orthorhombic Ag₂SiO₃ (silver metasilicate) (P2₁2₁2₁) | r2SCAN+rVV10 | W_ad on Au(111) (r²SCAN+rVV10) 1.21 J/m2 | interface energy with Au(111) (r2SCAN+rVV10) 0.89 J/m2 | wetting ratio with the gold (111) surface calculated using r2SCAN with the rVV10 van der Waals correction 0.51